{"compound": "LuCmO3", "space_group": "Cm, no. 8", "method": "DFT (r2SCAN)", "ΔHf [eV/atom]": -3.6}
{"compound": "Cs2Po2Pt", "space_group": "Immm, no. 71", "method": "r2SCAN+rVV10", "crystal density [g/cm3]": 7.32, "energy relative to the most stable decomposition products [meV per atom]": -13, "cohesive energy per atom [eV/atom]": 3.31}
{"compound": "Cl4CrLi2", "space_group": "Cmmm, no. 65", "method": "DFT-PBE", "ΔHf [eV/atom]": -1.5}
{"compound": "IrPS", "space_group": "P213", "method": "DFT-PBE", "K0 [GPa]": 191}
{"compound": "Au7Rb4Sn2", "space_group": "R-3m, no. 166", "method": "DFT-PBE", "computed band gap [eV]": 0.0}
{"compound": "AgTe2Y", "space_group": "P3m1, no. 156", "method": "hybrid DFT (HSE06)", "computed smallest direct band-gap energy Eg,dir [eV]": 2.41}
{"compound": "ullmannite-type IrSbSe", "system": "start: r²SCAN", "method": "G0W0@r2SCAN", "lowest direct r2SCAN+G0W0 bandgap [eV]": 2.01, "difference between the direct and fundamental band gaps (G0W0 from r2SCAN) [eV]": 0.27}
{"compound": "O6OsScSr2", "space_group": "P-1, no. 2", "method": "DFT (r2SCAN)", "magnetic moment per atom [μB per atom]": 0.0}
{"compound": "Al2BPd6", "space_group": "P-62m, no. 189", "method": "DFT (r2SCAN)", "ΔHf [eV/atom]": -0.6}
{"compound": "cobalt trifluoride", "space_group": "C2/m, no. 12", "method": "r2SCAN+U", "crystal density [g/cm3]": 3.24, "energy relative to the most stable decomposition products [meV per atom]": 31, "experiment": "CoF3 (phase not stated): density 3.88 g/cm³ (hexagonal crystals)"}
{"compound": "K2Nb4O17Rb2V2", "space_group": "P-3m1, no. 164", "method": "r2SCAN+rVV10", "computed smallest direct band-gap energy Eg,dir [eV]": 2.16}
{"compound": "AuCl6CuK2", "space_group": "P-1, no. 2", "method": "hybrid DFT (HSE06)", "computed smallest direct band-gap energy Eg,dir [eV]": 0.68}
{"compound": "BeB2O4", "space_group": "C2/c", "method": "hybrid DFT (HSE06)", "computed smallest direct band-gap energy Eg,dir [eV]": 8.73}
{"compound": "Cd2Se4Th", "space_group": "Cccm, no. 66", "method": "r2SCAN+rVV10", "K0 [GPa]": 65}
{"compound": "Ge2Mn4Tm", "space_group": "P42/mnm, no. 136", "method": "DFT (r2SCAN)", "crystal density [g/cm3]": 7.63, "density of states at the Fermi energy [per eV per atom]": 0.487}
{"compound": "Sb2TcZr6", "space_group": "P-62m, no. 189", "method": "DFT (r2SCAN)", "ΔHf [eV/atom]": -0.6}